Calculated properties

With r2SCAN meta-GGA, we obtain for substitutional carbon (C_O) with additional fluorine near the a-HfO2/a-In2O3 heterointerface (2.3 Å into the amorphous In2O3 from interface 1) (remark: one site in one model; includes a wider rearrangement of the stack; a lower state of another sort isn't counted; an unsure charge correction; not checked against measurements) a dissociation energy for release of a free F atom, EF = E_VBM of a-In2O3 of 3.13 eV, a binding energy of F relative to a free F atom (positive if bound), Fermi level at midgap of amorphous In2O3 of 3.69 eV and an Eb(F) at EF = EC of a-In2O3 (vs. free F atom, Eb > 0 means bound) of 4.26 eV.